monoclinic HfO2 in P21/c, Al on Hf's site next to a vacancy of O, charge +1, on the O site with 3 Hf at 2.04 to 2.14 Å, atom: Al with 5 O at 1.83 to 2.06 Å, part of the defect by HSE06 ΔSCF on r2SCAN geometries (remark: such values missed their lab check, which had only other elements) -> ΔE_B(Al 2p) relative to Al_Hf (q = -1) 0.46 eV
W(110) with 3.5 Cl per nm² on its terrace, etch step *WO2 + *Cl → WO2Cl(g) (the W is an adatom, and takes Cl from the terrace), 1.13 nm² cell by RPBE//r2SCAN+rVV10 (remark: not checked against measurements; a higher saddle may lie on the way; the open-shell product is less sure) -> max_(i<j) (E_j − E_i) along the reaction path, including desorption 4.08 eV
the gas-phase dissociative ionization e⁻ + RhI → Rh + I⁺ + 2 e⁻ by ωB97M-V//ωB97X-D3(BJ) (remark: not checked against measurements; includes a large, rough spin-orbit shift; a ground state's spin is unsure; an atom's spin-orbit lowering may be too small) -> thermochemical threshold at 0 K 13.06 eV
Al2O3 (aluminum(III) oxide) in R-3c, corundum-type structure, in shear on (01-12) along [0-111], other stresses relaxed by RPBE -> true shear stress at a shear strain of 15.8% 23.1 GPa, true shear stress at a shear strain of 16.6% 22.8 GPa, true shear stress at a shear strain of 17.5% 14.8 GPa